crystal, space group, case, functional, remark, result
tantalum diboride (TaB2), P6/mmm, "F trapped at a vacancy of B, F coordinated by 1 B, vacancy formation energy included, F from HF releasing H2, removed B referenced to elemental B", RPBE on rescaled r²SCAN geometries, "not checked against measurements; the real crystal is probably full of vacancies, unlike this ideal one", energy of solution ΔE_sol (ZPE not included) 4.08 eV; solution energy E_sol with r²SCAN ZPE 4.05 eV
cubic titanium(IV) carbide, #225, potassium atom occupying a titanium lattice site, optB86b-vdW on r²SCAN geometries, not checked against measurements, "defect formation energy of dissolved K, chemical potentials fixed by bulk K and bulk Ti 11.35 eV"
dinickel silicide (Ni2Si), Pnma, "Ga_Ni center, most favorable crystallographically distinct site", optB86b-vdW on r²SCAN geometries, not checked against measurements, "defect formation energy of dissolved Ga, chemical potentials fixed by bulk Ga and bulk Ni 1.66 eV"
RhSi, Pnma, "Zn on Si's site, rich limits set by the pure elements or spontaneous vacancies, ignoring other compounds", optB86b-vdW on r²SCAN geometries, not checked against measurements, "Zn impurity formation energy in the Rh-rich limit, referenced to bulk Zn -0.19 eV; Zn impurity formation energy in the Si-rich limit, referenced to bulk Zn 1.37 eV"
trinickel silicide (Ni3Si), Pm-3m, Ru_Ni center, RPBE on r²SCAN geometries, not checked against measurements, "defect formation energy of dissolved Ru, chemical potentials fixed by bulk Ru and bulk Ni 0.78 eV"
zirconium disilicide (ZrSi2), Cmcm, Al_Zr center, RPBE on r²SCAN geometries, not checked against measurements, "defect formation energy of dissolved Al, chemical potentials fixed by bulk Al and bulk Zr 3.70 eV"
tantalum nitride (TaN), P-62m, "Cd_N center, element-rich limits at μi = μi(pure element) or where a vacancy formation energy reaches zero, other compounds neglected", RPBE on r²SCAN geometries, not checked against measurements; may not be converged with the cell's size, "Cd impurity formation energy in the Ta-rich limit, referenced to bulk Cd 8.85 eV; Cd impurity formation energy in the N-rich limit, referenced to bulk Cd 10.82 eV"
Nb4N3, I4/mmm, "In_N center, lowest-energy inequivalent site, rich limits bounded by the elemental phases or spontaneous vacancy formation, competing compounds not considered", r2SCAN meta-GGA, not checked against measurements, "In impurity formation energy in the Nb-rich limit, referenced to bulk In 7.47 eV; In impurity formation energy in the N-rich limit, referenced to bulk In 9.64 eV"
Re, P63/mmc, Cd on Re's site, RPBE on r²SCAN geometries, not checked against measurements, solution energy of Cd relative to bulk Cd 2.18 eV
niobium carbide (NbC), Fm-3m, Ca_Nb center, RPBE on r²SCAN geometries, not checked against measurements; the ideal crystal is unstable in this method, "defect formation energy of dissolved Ca, chemical potentials fixed by bulk Ca and bulk Nb 2.30 eV"
pentatitanium trisilicide (Ti5Si3), P63/mcm, Rh_Si center, optB86b-vdW on r²SCAN geometries, not checked against measurements, "defect formation energy of dissolved Rh, chemical potentials fixed by bulk Rh and bulk Si 1.17 eV"
Mo2C, Pbcn, Li on Mo's site, optB86b-vdW on r²SCAN geometries, not checked against measurements, "defect formation energy of dissolved Li, chemical potentials fixed by bulk Li and bulk Mo 0.80 eV"